Computed values

RhBO3 (P6322, No. 182) by DD-r2SCANH with spin-orbit coupling => excess of the smallest direct bandgap over the fundamental bandgap at the DD-r2SCANH level 0.05 eV
RbAu3S2 (P-3m1, No. 164) by DD-r2SCANH with spin-orbit coupling => excess of the smallest direct bandgap over the fundamental bandgap at the DD-r2SCANH level 0.22 eV
Rb2HfI6 (P4/mnc, No. 128) by DD-r2SCANH with spin-orbit coupling => excess of the smallest direct bandgap over the fundamental bandgap at the DD-r2SCANH level 0.00 eV
In2HfCl6 (P-3m1, No. 164) by DD-r2SCANH with spin-orbit coupling => excess of the smallest direct bandgap over the fundamental bandgap at the DD-r2SCANH level 0.34 eV